Computed values

- gas-phase reaction Sc(Me-amd)3 → Sc(Me-amd)2 + Me-amd, Me-amd: N,N'-dimethylacetamidinate: rev-vdW-DF2//PBE0-D3(BJ) (remark: not checked against measurements) 298 K enthalpy of reaction 426.5 kJ mol⁻¹